First-principles data

Within transition-state theory on rev-vdW-DF2//r2SCAN+rVV10, hydridodimethylaluminium adsorbed on a full inhibitor layer of (dimethylamino)trimethylsilane (bound by SiMe3(NMe2) + H* → SiC3H9* + C2H7N; 2.8 per nm²), less one molecule per cell, on non-crystalline SiO2 with 4.1 surface OH groups per square nanometer (1.45 nm² supercell) (remark: not checked against measurements; one patch of a glass that a learned potential made; the slab has a lower form; with estimated vibrations) is found to have a Arrhenius activation energy of molecular desorption (250 °C) of 0.78 eV, a log10 of the rate constant of molecular desorption in s⁻¹ (150 °C) of 9.7, a log10 of the rate constant of molecular desorption in s⁻¹ (250 °C) of 11.4 and a log10 of the rate constant of molecular desorption in s⁻¹ (350 °C) of 12.6.